DFT results

revPBE run on titanium silicide TiSi [Cmmm], (010) facet, 10.3 Å thick finished: work function = 3.3 eV
PBE run on WSe2, Sb substituting for Se in a sheet, under +1% of biaxial strain in its plane, 1 in 24 finished: work function = 5.2 eV
PBEsol run on AlB₂P₃ [P3m1], (11-20) facet, 5.1 Å thick finished: work function = 5.4 eV
PBEsol run on RuNiGe2 [Pmc21], (010) surface, 12.3 Å film finished: work function = 4.4 eV